| formula | symmetry | system | theory | remark | result |
|---|---|---|---|---|---|
| alpha-Al₂O₃ | No. 167 | O-site N | HSE06 | - | zero-phonon energy for electron capture at a centre of charge 0 5.12 eV; lattice relaxation energy for electron capture by the 0 charge state 1.62 eV; average phonon energy ⟨ħω⟩ for electron trapping at a defect of charge 0 82 meV; lower-bound Huang-Rhys factor for capture of an electron by the defect with charge 0 19.8; classical electron capture barrier ΔEb (initial charge 0) 1.90 eV; free-to-bound emission peak (radiative electron capture, initial q = 0) 3.51 eV |
| hafnium titanium nitride HfTi₂N₂ | No. 71 | - | r2SCAN | - | DOS at EF with SOC 0.40 per eV per atom; SOC-corrected cohesive energy 6.65 eV atom⁻¹ |
| α-O₈P₂Sr₃ | No. 166 | (10-11) surface plane, top layer a half-occupied layer of Sr, then Sr and O, from the bulk band edges | r2SCAN | - | E_vac − E_CBM -1.69 eV |
| intermetallic SrMgGa₃ | No. 119 | (001) surface plane, top layer Sr, then Ga | r2SCAN | - | work function 2.38 eV |
| O₉Te₄ | No. 148 | O-site C, site 18f at 0.03 0.77 0.55 | DD-RSH-CAM | - | transition level ε(4+/3+) measured from the VBM 2.49 eV; transition level ε(4+/3+) measured down from the CBM 1.96 eV; transition level ε(3+/2+) measured from the VBM 2.92 eV; transition level ε(3+/2+) measured down from the CBM 1.53 eV; transition level ε(2+/1+) measured from the VBM 3.02 eV; transition level ε(2+/1+) measured down from the CBM 1.43 eV |
| CsTiF4 | P4/nmm | (100) surface, ending in F over TiF, from the bulk band edges | HSE06 | - | ionisation energy 5.84 eV |
| Ca2Ir3PdGa4 | P-4m2 | (101) surface, ending in 2 Ca over IrGa | r2SCAN | - | work function 2.57 eV |
| β-GaS | - | S-site F, in the growth that favours it most | r2SCAN+rVV10 with HSE06 band edges | - | formation energy E_f of the defect with charge +1 for a Fermi level at the top of the valence band 0.57 eV; formation energy E_f of the defect with charge 0 for a Fermi level at the top of the valence band 1.77 eV; formation energy E_f of the defect with charge -1 for a Fermi level at the top of the valence band 3.08 eV |
| strontium calcium phosphide SrCa₂P₂ | No. 164 | Ca-site Nd, in the growth that favours it most | r2SCAN+rVV10 with HSE06 band edges | further charges may be stable | formation energy E_f of the defect with charge +1 for a Fermi level at the top of the valence band -1.13 eV; formation energy E_f of the defect with charge -1 for a Fermi level at the top of the valence band 3.59 eV |
| antiperovskite CMgNi₃ | - | (110) surface plane, top layer a half-occupied layer of Ni, then MgNiC | r2SCAN | - | isotropic surface stress f (tensile positive) 2.2 N/m |
| GdTi₀.₂₅Ga₀.₇₅O₃ | No. 62 | disordered solid solution | r2SCAN+U | - | mean magnitude of ms(Gd) inside atomic spheres 6.85 μB; mean magnitude of ms(Ti) inside atomic spheres 0.65 μB |
| calcium tin oxide CaSnO₃ | No. 74 | (110) surface plane, top layer a half-occupied layer of CaO, then O, from the bulk band edges | r2SCAN | - | E_vac − E_CBM 3.69 eV |
| anatase TiO2 | I41/amd | Mg on Ti's site next to Mg on Ti's site | HSE06 | - | binding energy Eb (positive if bound) for Mg_Ti²⁻ + Mg_Ti²⁻ -> (Mg_Ti–Mg_Ti)⁴⁻ -0.39 eV |
| calcium manganese phosphide CaMn₂P₂ | No. 139 | (101) surface plane, top layer P, then Mn, from the bulk band edges | HSE06 | - | ionisation energy 5.18 eV |
| NASICON-type MnO₂₄P₆Ti₄ | - | (0001) surface plane, top layer Ti, then 3 O | r2SCAN+U | - | filled surface-state level above Ev 1.38 eV; isotropic surface stress f (tensile positive) -2.3 N/m |
| calcium magnesium oxide Ca₂MgO₃ | No. 164 | Mg antisite on the Ca site, in the growth that favours it most | r2SCAN with HSE06 band edges | - | defect formation energy with EF halfway between the VBM and CBM 0.28 eV |